SiO2 on 4H-SiC(1-100), Si atom (bonded to 3 O at 1.62 to 1.69 Å and 1 Si at 2.48 Å; 1.2 Å from the defect's centre; 3.7 Å into the amorphous SiO2 from the interface) at an O vacancy (charge 0; 2.6 Å into the amorphous SiO2 from the interface) in a stack by r2SCAN ΔSCF on HSE06 geometries (remark: atoms' shifts narrowly missed their lab check; one small model of the interface; the frozen core made Si's shifts 12% too large in test molecules) => ΔEB(Si 2p) relative to the same atom in the defect-free system -0.80 eV
cubic carbon in Fd-3m, Na at a substitutional site (Na_{C}), charge -1, spin 1, about C2v symmetry, nucleus: C with 4 C at 1.52 to 1.55 Å, 2.24 Å from the atom with the most spin, mean of 2 alike by r2SCAN on HSE06 geometries (remark: in a test radical the isotropic part was over 25% off the all-electron value) => ¹³C Fermi contact term a 23.3 MHz, b(¹³C) (where A∥ = a + 2b) 2.47 MHz
gas-phase oxidative-addition pathway from RhH(CO)3 + HF to RhH2F(CO)3 by CCSD(T)//ωB97X-D3(BJ) (remark: the same calculation in ωB97M-V missed its lab check on activation energies; its basis overbinds saddles with such heavy atoms, so the barrier is probably too low) => activation enthalpy at 298 K relative to the separated reactants on the singlet surface 141.1 kJ/mol
α-quartz silicon(IV) oxide in P3221, P–H defect pair (P_{Si}–H_{i}), spin state with total moment 0 μB for defect charge +2 and 1 μB for defect charge +1 by r²SCAN (remark: a lower electronic state was found; it has rearranged away from the named sites; one charge is never the lowest (negative U); the pair isn't bound at some charges; such values missed their lab check) => energy released on relaxing charge state +2 from the equilibrium geometry of charge state +1 to its own 4.13 eV
rock-salt magnesium monoxide, Al–vacancy defect pair (Al_{Mg}–V_{Mg}), most stable configuration of each charge state by HSEsol (remark: not checked against measurements) => V_rel (q = +1, EF = VBM) -2.2 Å3, relaxation volume of the defect with charge +1, electron chemical potential at the CBM 7.9 Å3
decomposition of adsorbed AlI3 to adsorbed AlI2 and adsorbed I on aluminum-terminated Al3Ti(110) with 17.1 preadsorbed aluminum atoms per square nanometer, surface cell area 1.4 nm² by harmonic transition-state theory on optB88-vdW//rev-vdW-DF2 (remark: the same calculation in rev-vdW-DF2 missed its lab check on clean surfaces' barriers; the surface itself rearranges; may be too fast, as any rise to the separated fragments isn't counted) => log₁₀ of the forward rate constant kf (s⁻¹) at 200 °C 11.6, log₁₀ of the forward rate constant kf (s⁻¹) at 300 °C 11.7, log₁₀ of the forward rate constant kf (s⁻¹) at 400 °C 11.9
wurtzite aluminium nitride in P63mc, Ti–Y defect pair (Ti_{Al}–Y_{Al}), most stable configuration of each charge state by HSE06 (remark: not checked against measurements) => ΔE^f (q = -1, EF = Ev, hydrostatic, ΔV/V0 = -1.5%) 371 meV, ΔE^f (q = -1, EF = Ev, hydrostatic, ΔV/V0 = +1.5%) -366 meV, formation energy at -2% (001) biaxial strain relative to the unstrained crystal, charge state -1, Fermi level at the valence band maximum 1275 meV, formation energy at +2% (001) biaxial strain relative to the unstrained crystal, charge state -1, Fermi level at the valence band maximum -1281 meV, formation enthalpy change of the defect in charge state -1 with uniaxial loading along [100] to -1% strain, preferred orientation, Fermi energy at the valence-band edge 226 meV, formation enthalpy change of the defect in charge state -1 with uniaxial loading along [100] to +1% strain, preferred orientation, Fermi energy at the valence-band edge -240 meV
β-Si3N4 in P63/m, interstitial Rh, charge +1, spin 1, about S6 symmetry, nucleus: Rh with 6 N at 2.46 Å and 6 Si at 2.81 Å, part of the defect and with the most spin by DD-PBE0 on HSE06 geometries (remark: transition-metal guests' couplings missed their lab check; the orbital term is left out, and may be large) => isotropic ¹⁰³Rh hyperfine coupling a 75.8 MHz, anisotropic ¹⁰³Rh hyperfine constant b (A∥ = a + 2b) 8.17 MHz
amorphous In-Ga-Zn-O (In:Ga:Zn = 1:4:1), Zn atom (bonded to 4 O; to 5 O without the defect; 2.21 Å from the defect) at an O vacancy holding one H (charge +1; as H on metal; the missing O was bonded to 1 In, 1 Ga and 1 Zn; nearest metals Ga at 1.9 Å, In at 2.2 Å, Zn at 2.2 Å, Ga at 3.4 Å and Ga at 3.6 Å) by r²SCAN (remark: such values missed their lab check; a learned potential made the glass) => QCC C_Q for Zn-67 -9.6 MHz, ηQ 0.30
bare TiN(100) surface, one impact of a neutral 5 eV O atom, impacting along the normal, in-plane distances 1.08 Å from the uppermost N and 1.12 Å from Ti 0.2 Å below the top, at 0 K, when the force on the projectile peaks by PBEsol on r2SCAN geometries (remark: not checked against measurements; one trajectory, not a mean) => potential energy relative to the slab at rest and the projectile at infinity 1.10 eV
orthorhombic iridium monosilicide in Pnma, I at an interstitial site (I_{i}), alternative low-energy site, I kicks out a host Si atom and occupies its site, coordinated by 6 Ir and 2 Si, 0.12 Å from the nearest ideal Si position, with host Si displaced off-lattice by r²SCAN (remark: rough, from a coarse k-mesh) => trace of the relaxation volume tensor 26.9 Å3
cubic IrAl intermetallic in Pm-3m, Au diffusing by the vacancy mechanism, replacing iridium, with an iridium-site vacancy as its partner by r²SCAN (remark: this method missed its lab check; the ideal crystal is unstable in this method; an upper bound) => activation energy of diffusion at a fixed vacancy concentration 4.71 eV
wurtzite Zn0.67Mg0.33O with La on 4.17% of the cation sites and compensating vacancies on 2.08% of the cation sites, stress-free, one quasi-random Zn29Mg16La2O48 cell, lowest unconstrained path found for polarization reversal in 48 formula units by PBEsol (remark: not checked against measurements) => switching barrier Eb 43.2 meV per formula unit
wurtzite gallium mononitride, B–Fe defect pair (B_{Ga}–Fe_{Ga}), q = -1, S = 2, approximate C1 symmetry by r2SCAN on HSE06 geometries => N↑ − N↓ summed over all B atoms 0.00 electrons, N↑ − N↓ summed over all Fe atoms 3.55 electrons, N↑ − N↓ summed over all Ga atoms 0.08 electrons, N↑ − N↓ summed over all N atoms 0.37 electrons
amorphous In-Ga-Zn-O (In:Ga:Zn = 1:3:6), O atom (bonded to 1 In, 2 Ga and 1 Zn; to 1 In, 1 Ga and 2 Zn without the defect; 3.83 Å from the defect) at interstitial H (charge -1; as a hydroxyl; nearest metals Zn at 2.3 Å, Zn at 2.3 Å, Zn at 2.6 Å, Zn at 2.7 Å and In at 2.8 Å) by LAK on r2SCAN geometries (remark: such values missed their lab check; a learned potential made the glass; metals trap two of the electrons, and in HSE06 such forms are almost never as stable as charge +1) => NQCC C_Q for ¹⁷O -2.79 MHz
amorphous In-Ga-Zn-O (In:Ga:Zn = 3:1:1), O atom (neighbours In at 2.08 Å (which has 5 O), In at 2.20 Å (6 O), In at 2.22 Å (5 O), In at 2.34 Å (5 O); 2.47 Å from the defect) at an O vacancy (charge +2; the missing O was bonded to 3 In and 1 Zn; nearest metals In at 2.2 Å, In at 2.4 Å, Zn at 2.7 Å, In at 2.7 Å and Zn at 2.9 Å), smeared by 1 eV, energy axis anchored to the peak position measured for ZnO by r2SCAN with a full core hole (remark: such values missed their lab check; a learned potential made the glass) => oxygen K-edge photoabsorption onset (defined by σ reaching 0.25 Mb) 531.38 eV, spectral centroid Ec of the oxygen K-edge absorption in the range 528 to 548 eV 538.36 eV, position of the 1st of 2 absorption peaks at the O K edge 532.9 eV, O K-edge absorption peak energy (2nd of 2 peaks) 540.6 eV
GaAs (F-43m) with Sc on 3.12% of the Ga sites (6.9×10²⁰ cm⁻³), periodic array of neutral dopants, at the undoped r2SCAN lattice, no spin-orbit coupling by LAK on r2SCAN geometries (remark: not checked against measurements) => energy shift of the top of the valence band on doping, with the cores of the host atoms lined up -0.071 eV, spectral weight retained by the valence band edge 96 %, Sc-projected weight of the valence-band edge 3.8 %, conduction-band shift ΔEc relative to the undoped crystal, aligned at the host cores 0.033 eV, remaining spectral weight at the bottom of the conduction band 89 %, Sc character of the CBM 0.0 %
polar o-phase (Pca21) Hf0.5Zr0.5O2 (010) film with 2 layers of metal ions and vacuum on both sides, polar along c, Hf and Zr ordered in alternate layers, after adsorption of 2 H2O on each face of the 27 Å² cell by r2SCAN on r2SCAN+rVV10 geometries (remark: the same calculation in r2SCAN+rVV10 missed its lab check) => surface energy σ (mean of both faces, relative to the crystal and free H2O at 0 K) -0.2 J/m^2
Ge(001) 2×1 surface without co-adsorbates, reaction NH* → N* + H* (decomposition of an adsorbed fragment; the group's H moves to a surface Ge atom that is two bonds from its site) bridging the two atoms of one dimer (Ge and Ge), 2.56 nm² surface cell by r2SCAN+rVV10 (remark: other bonds change too; the surface rearranged as it relaxed) => zero point energy correction to the activation barrier from the path's start -0.17 eV
amorphous In2O3, In atom (bonded to 6 O; 3.41 Å from the defect) at interstitial H (charge -1; as H on metal; nearest metals In at 1.9 Å, In at 2.0 Å, In at 2.9 Å, In at 3.3 Å and In at 3.4 Å) by HSE06 on r2SCAN geometries (remark: such values missed their lab check, which had only other elements; a learned potential made the glass; the structure isn't a minimum in HSE06; usually not the lowest form at this charge) => ¹¹⁵In NQCC (C_Q) 111 MHz
Ta adatom on Mo(100) by PBEsol (remark: the same calculation in r2SCAN+rVV10 missed its lab check on barriers; the search for paths was incomplete) => hopping barrier along the easiest diffusion direction 1.308 eV, exchange diffusion barrier with a surface atom 1.534 eV
gas-phase abstraction TaH3Cp2 + Cl → TaH2Cp2 + HCl by collision theory for hard spheres 5 Å across (remark: not checked against measurements; no saddle was found, and the real rate may be far lower) => upper limit to log₁₀ k at 100 °C (high-pressure limit, k in cm³ molecule⁻¹ s⁻¹) -9.4, upper limit to log₁₀ k at 200 °C (high-pressure limit, k in cm³ molecule⁻¹ s⁻¹) -9.4, upper limit to log₁₀ k at 300 °C (high-pressure limit, k in cm³ molecule⁻¹ s⁻¹) -9.3, upper limit to log₁₀ k at 400 °C (high-pressure limit, k in cm³ molecule⁻¹ s⁻¹) -9.3
single Mg atom adsorbed at the B step edge (triangular microfacet) of Ru(0001) by RPBE (remark: the same calculation in r2SCAN+rVV10 missed its lab check on barriers) => diffusion barrier for hops on the terrace above the step 0.064 eV, hop barrier for an adatom attached at the step's foot, moving along the step 0.260 eV, hopping barrier for interlayer transport down the step, measured from the upper-edge site 0.557 eV, EES (hopping), descent saddle relative to terrace saddle 0.617 eV
the reaction Al(CH3)2ClI* + Cu* → Al(CH3)ClI* + Cu(CH3)* on Al/Cu-terminated η2-CuAl(001) (axes b < c < a) by RPBE//rev-vdW-DF2 (remark: this method puts whole depositions too far uphill) => reaction energy E_rxn, non-interacting separate adsorbates -0.53 eV